First-principles data

Si substituting for Al at the Σ5 (210)[001] symmetric tilt grain boundary in L1_2-Al3Sc (1 solute atom per 1.12 nm²) was studied in RPBE (remark: not checked against measurements), where its min E_seg vs. substitutional solute in bulk Al3Sc (E_seg < 0: segregation favored) equals -0.47 eV.
Within r²SCAN, S substituting for Sc at the coincidence interface of Al3Sc(111) with Ti-terminated TiN(111) (one solute atom per 0.87 nm², matched at 1:4 surface cells, rotated by 0°, TiN strained by -3.4% and -3.4%) (remark: not checked against measurements; an idealized interface, with no sites tried inside the TiN) is found to have a min E_seg vs. substitutional solute in bulk Al3Sc (E_seg < 0: segregation favored) of -2.22 eV.
Within r²SCAN, S substituting for Al at the metastable form of the coincidence interface of Al3Sc(111) with N-terminated wurtzite AlN(000-1) (substituting on the most open Al site, one solute atom per 1.16 nm², matched at 4:13 surface cells, rotated by 13.9°, AlN strained by 3.2% and 3.2%) (remark: not checked against measurements; an idealized interface, with no sites tried inside the AlN; the clean interface may be only metastable; the solute relaxes over 1 Å off that site) is found to have a solute binding energy relative to a substitutional site in bulk Al3Sc, negative if bound of -2.02 eV.
Within RPBE, Mn replacing Al at the coincidence interface of Al3Sc(111) with O-terminated α-quartz SiO2(0001) (one solute atom per 0.87 nm², with SiO2 strained 1.7% and 1.7% to fit a 3:4 surface-cell match at 30° rotation) (remark: not checked against measurements; an idealized interface, with no sites tried inside the SiO2; the partner has distorted; a lower structure may exist) is found to have a min E_seg vs. substitutional solute in bulk Al3Sc (E_seg < 0: segregation favored) of -0.14 eV.